one-shot HSE06 on r²SCAN+rVV10 orbitals and geometries gives an isolated slab with 6 metal-atom layers built from bulk P21/c Hf0.5Zr0.5O2 in the (100) orientation (alternating Hf and Zr planes, 1 H2O adsorbed per 27 Å² cell on each surface) (remark: the same calculation in r2SCAN+rVV10 missed its lab check) a γ_surf (mean of both faces, relative to the crystal and free H2O at 0 K) of 0.74 J/m^2 and a binding energy per adsorbed H2O relative to the pristine film (negative for favorable binding) of -1.682 eV.
one-shot HSE06 on r²SCAN+rVV10 orbitals and geometries predicts that a free-standing (100) slab of antipolar orthorhombic (Pbca) ZrO2 with 6 cation layers (top and bottom surfaces each with 2 HF added per 27 Å², Miller indices of the 10.1 × 5.3 × 5.1 Å cell) (remark: not checked against measurements) has a γ_surf (mean of both faces, relative to the crystal and free HF at 0 K) of -0.81 J/m^2, an E − E_ref (ref.: bulk monoclinic P21/c with isolated HF at 0 K) of -171.3 meV per cation, an E_rel of the parent crystal (reference: bulk monoclinic P21/c) of 54.5 meV per cation and a binding energy per adsorbed HF relative to the pristine film (negative for favorable binding) of -2.143 eV.
one-shot HSE06 on r²SCAN+rVV10 orbitals and geometries gives an isolated slab with 8 metal-atom layers built from bulk P21/c HfO2 in the (011) orientation (per face and per 37 Å² cell: 3 O exchanged, each for 2 F) (remark: not checked against measurements) a γ_surf (mean of both faces, relative to the crystal and free HF and H2O at 0 K) of -0.65 J/m^2, an energy above the monoclinic bulk (space group P21/c), with HF and H2O referenced to the free molecules at 0 K of -187.7 meV per cation, a total-energy change per oxygen atom of the bare film replaced by 2 F, with uptake of HF and release of H2O (exothermic if negative) of -1.752 eV and a change in ionization potential relative to the bare film (from the bulk VBM, averaged over both surfaces) of 3.39 eV.
r²SCAN+rVV10 gives a self-supporting (001)-cut sheet of tetragonal anatase (I41/amd) TiO2 made up of 6 layers of cations (2×2 cell, with 1 × (3 O replaced by 2 N) on each face per 57 Å² cell) (remark: not checked against measurements) a γ_surf (mean of both faces, relative to the crystal and free NH3 and H2O at 0 K) of 2.65 J/m^2, a formation energy from the clean slab per 2 N substituted for 3 O (NH3 consumed, H2O released, negative if exothermic) of 4.603 eV, a magnitude of the vacuum-level offset between the two faces of 0.00 eV and a change in ionization potential relative to the bare film (from the bulk VBM, averaged over both surfaces) of 0.06 eV.
LDA on r²SCAN+rVV10 geometries predicts that a (210)-cut slab of B1-MgO (Fm-3m) with 26 cationic layers and vacuum on both sides (nothing adsorbed on either face) (remark: not checked against measurements) has a γ_surf (mean of both faces) of 1.94 J/m^2, an energy relative to the bulk rock salt (Fm-3m) phase of 182.4 meV per cation and a magnitude of the vacuum-level offset between the two faces of 0.00 eV.